DFT results

With r²SCAN, we obtain for Zr3MoN6 (R3) a magnetic moment per atom of 0.00 μ_B/atom. With r²SCAN+rVV10, we obtain for Cr2GeTe3 (P-6m2) a magnetic moment per atom of 1.33 μ_B/atom. With r²SCAN, we obtain for Th<sub>4</sub>Mn<sub>2</sub>Ni<sub>8</sub>Be<sub>3</sub>Si<sub>3</sub>As<sub>4</sub>N<sub>4</sub> (I4/mmm, no. 139) a magnetic moment per atom of 0.00 μ_B/atom. With r²SCAN, we obtain for Ni<sub>2</sub>CuSi<sub>2</sub> (Cmcm, no. 63) a magnetic moment per atom of 0.00 μ_B/atom.